Computed values

| Formula | Case | Method | Shortest F_ads–Mo_surf bond distance [Å] |
|---|---|---|---|
| F adatom on a bare Mo(110) slab | surface coverage 0.89 /nm² | rev-vdW-DF2 | 2.14 |